Computed values

| Compound | Symmetry | Theory | Cohesive energy [eV atom⁻¹] | experimental value |
|---|---|---|---|---|
| monoclinic CsAsH$_{4}$ | C2, monoclinic | AFQMC | 2.191 | - |
| SrS | Pm-3m | AFQMC | 4.511 | SrS (Fm-3m): cohesive energy = 212 kcal/mol, or 4.6 eV per atom (0 K) |
| SrSnS2 | Amm2 | AFQMC | 4.250 | - |
| CO2 | Pbcn | AFQMC | 5.700 | - |